Calculated properties

- trigonal Mn2Sb4Zn3 (P3m1): r2SCAN+rVV10 density 6.70 g/cm³, energy above competing phases 90 meV/atom, cohesive energy 2.62 eV/atom, states at Fermi level 0.33 per eV per atom
- monoclinic B2C6Mg (P2_1/c): the RPA on formation and cohesion (on r2SCAN's orbitals) cohesive energy by the RPA 6.21 eV per atom, formation energy by the RPA -0.08 eV per atom
- rhombohedral Gd3Lu5O12 (R-3): DFT (r2SCAN) calculated least direct gap 3.91 eV
- cubic FeTe2 (Pa-3): DFT (r2SCAN) shear modulus 37 GPa, Young's modulus 82 GPa
- V2WO7 (P-1): r2SCAN+U+rVV10 magnetic moment 0.2 μB/atom
- triclinic Cu8Li16O32PV7 (P1): r2SCAN+U formation energy -2.1 eV/atom
- monoclinic Hf2O5Pd (P2_1/c): DFT (r2SCAN) calculated band gap 1.3 eV
- monoclinic AlB2GaO6 (C2/c): DFT (r2SCAN) bulk modulus 255 GPa
- NiPd2 (I4/mmm), (102) surface: DFT (r2SCAN) surface energy 1.7 J/m2
- monoclinic Ga2PtSn2 (C2/c), spin-paired calculation: DFT (r2SCAN) calculated band gap 0.0 eV
- KCu2Ni2S3 (Pmm2): DFT (r2SCAN) (remark: the magnetic order is undecided) magnetic moment 0.3 μB/atom
- cubic H8HfSc3 (Pm-3m): the RPA on formation and cohesion (on r2SCAN's orbitals) formation energy by the RPA -0.64 eV per atom, cohesive energy by the RPA 3.70 eV per atom
- monoclinic MoO6Sn3 (Pc): r2SCAN+rVV10 volume 16 Å³/atom
- alpha-quartz GeO2 (P3121): r2SCAN+rVV10 calculated band gap 4.2 eV [experiment: band gap = 6.6 eV (hexagonal, quartz type)]
- HgNbSe3 (P1): r2SCAN+rVV10 largest atomic moment 0.51 μB, magnetisation 0.00 T, lead of parallel spins over the best other order -2 meV per magnetic atom
- orthorhombic AgGeSn2Ta2TiZn (Pbcm): DFT (r2SCAN) density 9.92 g/cm³, energy above competing phases 68 meV/atom, cohesive energy 4.61 eV/atom, states at Fermi level 0.43 per eV per atom